1. MoBaO₃ [R3̄m, rhombohedral]: r2SCAN D(E) averaged from about 0.4 eV below to about 0.4 eV above E_F 0.411 states/eV per atom
2. ZnPtSrBa [R3m, rhombohedral], Sr_Pt⁰ center, 28-atom cell: HISS D(E) averaged from about 0.4 eV below to about 0.4 eV above E_F 0.656 states/eV per atom
3. Bi₂Ag₅O₆ [P3̄1m, trigonal]: r2SCAN D(E) averaged from about 0.4 eV below to about 0.4 eV above E_F 0.259 states/eV per atom
4. Hf3Pt4Si4 [C2/m], As substituting for Si (next to 3 Hf and 6 Pt), 1 in 12: r2SCAN+D3(BJ)+SOC D(E) averaged from about 0.4 eV below to about 0.4 eV above E_F 0.307 states/eV per atom
5. AgYMg₂ [F4̄3m, cubic], V_Ag⁰ center, 32-atom cell: HSE06 D(E) averaged from about 0.4 eV below to about 0.4 eV above E_F 0.474 states/eV per atom
6. Co₃Si [I4/mcm, tetragonal], Ge_Si center, 1 in 8: GAM D(E) averaged from about 0.4 eV below to about 0.4 eV above E_F 1.147 states/eV per atom, spin polarization near E_F -68.49 %, total spin magnetic moment of the cell 25.04 μB, maximum site-projected spin moment 1.172 μB
7. Ta2Pt9Al [P4/mmm], neutral Ta vacancy, 24-atom cell: HSE06 D(E) averaged from about 0.4 eV below to about 0.4 eV above E_F 0.364 states/eV per atom
8. InGa2N2As [Imm2], neutral As vacancy, 30-atom cell: HISS D(E) averaged from about 0.4 eV below to about 0.4 eV above E_F 0.092 states/eV per atom